Computed values

At the HSE06 hybrid DFT level, BGd<sub>7</sub>O<sub>32</sub>TaV<sub>7</sub> (space group Cm, monoclinic) (remark: the magnetic order is undecided) shows a maximum local magnetic moment of 6.90 μ_B, a saturation magnetization of 0.13 T and a min(E<sub>non</sub>-FM) − E<sub>FM</sub> of -1 meV per magnetic atom.

According to r2SCAN+rVV10, TlInBr3 (space group P21/c) has a ΔE<sub>f</sub> of -0.91 eV atom⁻¹.

At the r2SCAN+rVV10 level, Ac2MgHfTe6 (space group P21/c) shows a total magnetic moment per atom of 0.00 μB/atom.

According to r2SCAN meta-GGA, Ta4Ni2Rh7Pt7 (space group P4/mmm) (remark: the magnetic order is undecided) has a total magnetic moment per atom of 0.07 μB/atom.

According to r2SCAN+U, Co2Mn3O9 (space group P-1) has a maximum local magnetic moment of 2.58 μ_B, a saturation magnetization of 0.00 T and a min(E<sub>non</sub>-FM) − E<sub>FM</sub> of -19 meV per magnetic atom.

According to r2SCAN meta-GGA, titanium thallium gallium boride (Ti<sub>7</sub>Tl<sub>2</sub>Ga<sub>2</sub>B<sub>8</sub>) (space group Pmn2<sub>1</sub>, orthorhombic) has a volume of 12.3 A^3/atom.

According to HSE06 hybrid DFT, strontium lead sulfide (Sr<sub>7</sub>PbS<sub>8</sub>) (space group Fm-3m, cubic) has a computed band-gap energy (incl. SOC) of 3.27 eV.

At the r2SCAN meta-GGA level, the (20-23) surface plane of lanthanum aluminum nitride (La<sub>3</sub>AlN) (space group P6<sub>3</sub>/mmc, hexagonal) shows a surface energy of 0.94 J/m2.